DFT results

compound & space group & theory & result \\
\hline
La2CdPtO6 & P21/c & r²SCAN with spin–orbit coupling & valence spin splitting 0.00 meV; valence spin splitting coefficient α 0.00 eV Å; conduction spin splitting 0.00 meV; conduction spin splitting coefficient α 0.00 eV Å \\
α-AgSbS₂ & C2/c & r²SCAN with spin–orbit coupling & valence spin splitting 0.00 meV; valence spin splitting coefficient α 0.00 eV Å; conduction spin splitting 0.00 meV; conduction spin splitting coefficient α 0.00 eV Å \\
ZrSrF₆ & Fm-3m & r²SCAN with spin–orbit coupling & valence spin splitting 0.00 meV; valence spin splitting coefficient α 0.00 eV Å; conduction split off energy 0.10 eV; conduction spin splitting 0.00 meV; conduction spin splitting coefficient α 0.00 eV Å \\
NaBi₃O₁₀As₂ & P1 & r²SCAN with spin–orbit coupling & valence spin splitting 10 meV; valence spin splitting coefficient α 0.07 eV Å; conduction spin splitting 84 meV; conduction spin splitting coefficient α 0.54 eV Å \\
Cs₂GeI₂Br₄ & I4/mmm & r²SCAN with spin–orbit coupling & valence spin splitting 0.00 meV; valence spin splitting coefficient α 0.00 eV Å; conduction spin splitting 0.00 meV; conduction spin splitting coefficient α 0.00 eV Å \\
RhBa₆N₂Br₃ & C2/m & r²SCAN with spin–orbit coupling & valence spin splitting 0.00 meV; valence spin splitting coefficient α 0.00 eV Å; conduction spin splitting 0.00 meV; conduction spin splitting coefficient α 0.00 eV Å \\
BeCs₂GeO₄ & Fddd & r²SCAN with spin–orbit coupling & valence spin splitting 0.00 meV; valence spin splitting coefficient α 0.00 eV Å; conduction spin splitting 0.00 meV; conduction spin splitting coefficient α 0.00 eV Å \\
RbLa3F10 & Fm-3m & r²SCAN with spin–orbit coupling & valence spin splitting 0.00 meV; valence spin splitting coefficient α 0.00 eV Å; conduction spin splitting 0.00 meV; conduction spin splitting coefficient α 0.00 eV Å \\